Computed values

According to HSE06 on r²SCAN geometries, an O atom (bonded to 2 In and 1 Zn at 1.88 to 2.12 Å) in low-density amorphous structure of InGaZnO₄ at 5.24 grams per cubic centimetre (pristine structure from quench run 1) (remark: such values missed their lab check; a learned potential made the glass) has a C_Q (e²qQ/h) of ¹⁷O of 4.23 MHz.